Simulation summary

Compound  Case  Method  Remark  Result
am-In2O3  O atom (of a hydroxyl; neighbours In at 2.11 Å (which has 6 O), In at 2.20 Å (6 O), In at 2.33 Å (6 O); H at 0.974 Å; 0.97 Å from the defect) at interstitial H (charge +1; as a hydroxyl; nearest metals In at 2.5 Å, In at 2.6 Å, In at 2.6 Å, In at 3.0 Å and In at 3.4 Å)  r²SCAN with half a core hole  such values missed their lab check; a learned potential made the glass  defect-induced shift of the same atom's O K-edge onset 2.85 eV; O K-edge XAS spectral centroid relative to that of the same atom in the absence of the defect 1.36 eV
reaction of HF with Si(GeH3)(OH)2–GeH3 (model compound for SiGe) that cleaves the Si–Ge linkage in aqueous solution  plus 6 explicit H2O, etchant conc. 1 M, proceeding associatively  ωB97M-V/C-PCM//B3LYP-D4  this method missed its lab check; the change with temperature is unreliable; ωB97M-V's barriers for Ge and SiGe are far above those from measured etch rates  log₁₀(k_TST/s⁻¹) per bond (80 °C, [etchant] = 1 M) 1.7
reaction Ru(EtCp)2* → Ru(cyclo[C(CH2CH2)CHCHCHCH])(EtCp)* + H* on Ru(10-11)  -  harmonic transition-state theory on RPBE//rev-vdW-DF2  an adsorbate's ring lies on the surface, and has nearly left its metal  log₁₀(k_−1/s⁻¹), reverse step, per site with θ = 1 for each reacting adsorbate, T = 300 °C -9.9
CoH(PF3)4 adsorbed on the mixed cobalt/silicon-terminated (100) face of CoSi already covered with 3.8 iodine atoms per square nanometer  A = 1.56 nm²  r²SCAN+rVV10//rev-vdW-DF2  the same calculation in rev-vdW-DF2 missed its lab check on clean surfaces; the search may have missed a lower arrangement of the layer; the slab's lower magnetic state isn't used  E_ad (negative = bound) -0.90 eV; E_ads − E_ads(clean surface), positive if weaker -0.06 eV